DFT results

[HSE06 on r²SCAN geometries] amorphous oxide with a metal composition of In:Ga:Zn = 2:2:1, O atom (of a hydroxyl; neighbours Ga at 1.99 Å (which has 4 O), In at 2.24 Å (6 O), In at 2.25 Å (6 O); H at 0.988 Å; 0.99 Å from the defect) at interstitial H (charge +1; as a hydroxyl; nearest metals In at 2.6 Å, Ga at 2.6 Å, In at 2.7 Å, Ga at 2.7 Å and Ga at 3.0 Å) (remark: such values missed their lab check; a learned potential made the glass): electric quadrupole coupling constant C_Q of the O-17 nucleus = -5.18 MHz, EFG asymmetry parameter η = 0.31
[r2SCAN meta-GGA] amorphous InGaZnO4 (a-InGaZnO4), O atom (bonded to 2 In and 1 Ga; 3.39 Å from the defect) at an O vacancy (charge 0; the missing O was bonded to 3 In and 1 Zn; nearest metals Zn at 1.6 Å, In at 1.6 Å, In at 2.3 Å, In at 2.5 Å and Ga at 3.6 Å) (remark: such values missed their lab check; a learned potential made the glass): electric quadrupole coupling constant C_Q of the O-17 nucleus = 5.20 MHz, EFG asymmetry parameter η = 0.06
[LAK on r²SCAN geometries] amorphous oxide with a metal composition of In:Ga:Zn = 1:1:4, O atom (neighbours Zn at 1.91 Å (which has 4 O), Zn at 1.98 Å (4 O), Zn at 1.99 Å (4 O); 3.39 Å from the defect) at an O vacancy holding one H (charge -1; as H on metal; the missing O was bonded to 1 In and 2 Zn; nearest metals Zn at 1.9 Å, Zn at 1.9 Å, In at 2.5 Å, Zn at 3.0 Å and Ga at 3.1 Å) (remark: such values missed their lab check; a learned potential made the glass; metals trap two of the electrons, and in HSE06 such forms are almost never as stable as charge +1; includes a lasting rearrangement of the glass): electric quadrupole coupling constant C_Q of the O-17 nucleus = 3.61 MHz, EFG asymmetry parameter η = 0.50
[HSE06 on r²SCAN geometries] amorphous In-Zn oxide (In:Zn = 1:1), O atom (bonded to 3 In and 1 Zn; 2.91 Å from the defect) at an O vacancy holding one H (charge +1; as H on metal; the missing O was bonded to 4 In; nearest metals In at 2.1 Å, In at 2.1 Å, In at 2.4 Å, In at 2.5 Å and In at 3.6 Å) (remark: such values missed their lab check; a learned potential made the glass): electric quadrupole coupling constant C_Q of the O-17 nucleus = 1.31 MHz
[HSE06 on r²SCAN geometries] amorphous In-Zn oxide (In:Zn = 1:3), O atom (bonded to 1 In and 3 Zn; 3.94 Å from the defect) at an O vacancy holding one H (charge +1; as H on metal; the missing O was bonded to 1 In and 3 Zn; nearest metals Zn at 1.9 Å, In at 2.1 Å, Zn at 2.3 Å, Zn at 2.8 Å and Zn at 3.2 Å) (remark: such values missed their lab check; a learned potential made the glass): electric quadrupole coupling constant C_Q of the O-17 nucleus = 3.05 MHz
[r2SCAN meta-GGA] amorphous oxide with a metal composition of In:Ga:Zn = 2:1:2, O atom (bonded to 3 In and 1 Ga; to 3 In without the defect; 3.12 Å from the defect) at an O vacancy holding one H (charge -1; as H on metal; the missing O was bonded to 3 In and 1 Ga; nearest metals Ga at 1.6 Å, In at 2.2 Å, In at 2.4 Å, In at 2.5 Å and Ga at 3.4 Å) (remark: such values missed their lab check; a learned potential made the glass; it may ionize in a larger cell; metals trap two of the electrons, and in HSE06 such forms are almost never as stable as charge +1; includes a lasting rearrangement of the glass): electric quadrupole coupling constant C_Q of the O-17 nucleus = 3.63 MHz, EFG asymmetry parameter η = 0.38
[LAK on r²SCAN geometries] amorphous oxide with a metal composition of In:Ga:Zn = 1:3:2, O atom (bonded to 2 Ga and 1 Zn; 2.88 Å from the defect) at an O vacancy holding one H (charge -1; as H on metal; the missing O was bonded to 2 In and 1 Ga; nearest metals Ga at 1.8 Å, In at 1.8 Å, In at 2.0 Å, Ga at 3.2 Å and Ga at 3.2 Å) (remark: such values missed their lab check; a learned potential made the glass; it may ionize in a larger cell; metals trap two of the electrons, and in HSE06 such forms are almost never as stable as charge +1): electric quadrupole coupling constant C_Q of the O-17 nucleus = -4.16 MHz
[r2SCAN meta-GGA] amorphous In-Ga-Zn oxide (In:Ga:Zn = 3:1:2), O atom (bonded to 2 In, 1 Ga and 1 Zn; 3.18 Å from the defect) at an O vacancy holding one H (charge +1; as H on metal; the missing O was bonded to 2 In and 1 Ga; nearest metals In at 2.0 Å, In at 2.4 Å, Ga at 2.4 Å, Ga at 3.2 Å and Zn at 3.5 Å) (remark: such values missed their lab check; a learned potential made the glass): electric quadrupole coupling constant C_Q of the O-17 nucleus = 3.39 MHz, EFG asymmetry parameter η = 0.45
[LAK on r²SCAN geometries] amorphous oxide with a metal composition of In:Ga:Zn = 1:1:2, O atom (bonded to 1 In and 3 Zn; 2.66 Å from the defect) at an O vacancy holding one H (charge +1; as H on metal; the missing O was bonded to 2 In and 2 Zn; nearest metals In at 1.9 Å, Zn at 2.5 Å, In at 2.6 Å, Zn at 3.0 Å and Zn at 3.4 Å) (remark: such values missed their lab check; a learned potential made the glass): electric quadrupole coupling constant C_Q of the O-17 nucleus = 2.50 MHz
[HSE06 on r²SCAN geometries] a-In-Ga-O (cation ratio In:Ga = 1:5), O atom (bonded to 3 Ga; 3.50 Å from the defect) at an O vacancy holding two H (charge +2; as one H on metal and a hydroxyl; the missing O was bonded to 1 In and 3 Ga; nearest metals Ga at 1.9 Å, Ga at 2.2 Å, Ga at 2.3 Å, In at 2.5 Å and Ga at 3.6 Å) (remark: such values missed their lab check; a learned potential made the glass): electric quadrupole coupling constant C_Q of the O-17 nucleus = 4.25 MHz
[LAK on r²SCAN geometries] amorphous oxide with a metal composition of In:Ga:Zn = 2:1:1, O atom (bonded to 1 In and 2 Ga; 3.96 Å from the defect) at interstitial H (charge -1; as H on metal; nearest metals Ga at 1.5 Å, In at 2.3 Å, In at 2.9 Å, In at 3.1 Å and In at 3.3 Å) (remark: such values missed their lab check; a learned potential made the glass; usually not the lowest form at this charge; includes a lasting rearrangement of the glass): electric quadrupole coupling constant C_Q of the O-17 nucleus = 3.74 MHz
[r2SCAN meta-GGA] a-In-Ga-O (cation ratio In:Ga = 1:1), O atom (bonded to 2 In and 2 Ga at 1.89 to 2.30 Å), pristine, quenched model 2 (remark: such values missed their lab check; a learned potential made the glass): electric quadrupole coupling constant C_Q of the O-17 nucleus = 1.68 MHz, EFG asymmetry parameter η = 0.79
[LAK on r²SCAN geometries] amorphous Ga2O3 (a-Ga2O3), O atom (bonded to 3 Ga at 1.83 to 1.93 Å), pristine, quenched model 4 (remark: such values missed their lab check; a learned potential made the glass): electric quadrupole coupling constant C_Q of the O-17 nucleus = 4.52 MHz